rev-vdW-DF2 gives a bilayer heterojunction with a PtS2 top layer and a polar CuBiP2S6 bottom layer (√3×√3/1×1 supercell, twist angle 30°, polar layer strained to match, its polarization pointing away from PtS2, which is on its Cu-free side) (remark: not checked against measurements; this method probably binds layers somewhat too strongly) a layer-layer binding energy of 18.36 meV Å⁻².
optB86b-vdW gives an antiparallel heterostructure with HfS2 as the upper layer and GaS as the lower layer, going from AbbA BaC to AbbA CbA stacking by sliding (site order bottom to top, uppercase = anion, coherently strained layers) (remark: not checked against measurements; this method probably binds layers somewhat too strongly) an interlayer binding energy (in AbbA CbA stacking) of 20.81 meV/Å², a barrier to slide out of AbbA CbA stacking of 21.50 meV per unit cell, a sliding barrier per area (out of AbbA CbA stacking) of 1.914 meV/Å² and a sliding barrier out of AbbA BaC stacking of 6.83 meV per unit cell.
rev-vdW-DF2 predicts that the PtSSe-on-SnS2 bilayer, with the PtSSe layer ordered Se-Pt-S upward, going from AbC AbC to AbC BcA stacking by sliding (site order bottom to top, uppercase = anion, coherently strained layers) (remark: not checked against measurements; sensitive to the choice of valence shells) has an interlayer binding energy (in AbC BcA stacking) of 18.73 meV/Å², a sliding barrier relative to AbC BcA stacking of 22.81 meV per unit cell, a sliding barrier per area (out of AbC BcA stacking) of 1.976 meV/Å², an interlayer sliding barrier out of the AbC AbC stacking of 19.15 meV per unit cell and a peak interlayer shear stress (out of AbC BcA stacking) of 449 MPa.
r²SCAN+rVV10 predicts that 6-layer MoS2 stacked as AbA BcB CaC AbA CaC AbA (anion sites upper case, cation sites lower case) (stacking sequence read from the bottom up, capital letters denote anions) (remark: not checked against measurements) has an interlayer binding energy per van der Waals gap of 22.18 meV Å⁻².
rev-vdW-DF2 predicts that a bilayer of PtSSe (S-Pt-Se from the bottom) on GaS sliding from AbbA BcA to AbbA CaB stacking (site order bottom to top, uppercase = anion, coherently strained layers) (remark: not checked against measurements; sensitive to the choice of valence shells) has an interlayer binding energy (in AbbA BcA stacking) of 18.08 meV/Å², an interlayer sliding barrier from the AbbA BcA stacking of 21.41 meV per unit cell, a sliding barrier per area (out of AbbA BcA stacking) of 1.893 meV/Å², a sliding barrier out of AbbA CaB stacking of 16.79 meV per unit cell and a peak interlayer shear stress (out of AbbA BcA stacking) of 453 MPa.
optB86b-vdW gives a bilayer of GaSe-type GaInSe2 (Se-Ga-In-Se from the bottom) on ZrSe2 sliding from AbC AbbA to AbC BccB stacking (site order bottom to top, uppercase = anion, coherently strained layers) (remark: not checked against measurements; sensitive to the choice of valence shells) an interlayer binding energy (in AbC AbbA stacking) of 21.00 meV/Å², a per-cell sliding energy barrier out of AbC AbbA stacking of 29.72 meV per unit cell, an interlayer sliding barrier per unit area leaving AbC AbbA stacking of 2.344 meV Å⁻², a sliding barrier height leaving AbC BccB stacking of 6.44 meV per unit cell and a peak interlayer shear stress (out of AbC AbbA stacking) of 454 MPa.
optB86b-vdW predicts that a 5-layer stack of GaSe in AbbA BccB AbbA BccB AbbA stacking (sites lettered from the bottom, anions in capitals) (remark: not checked against measurements; sensitive to the choice of valence shells) has an interlayer binding energy per van der Waals gap of 18.74 meV Å⁻².
DFT-LDA predicts that a ZrSSe (S-Zr-Se from the bottom) on ZrS2 bilayer sliding from AbC AcB to AbC BaC stacking (site order bottom to top, uppercase = anion, coherently strained layers) (remark: not checked against measurements; the LDA lacks long-range dispersion) has a binding energy between the layers in the AbC BaC stacking of 10.83 meV Å⁻².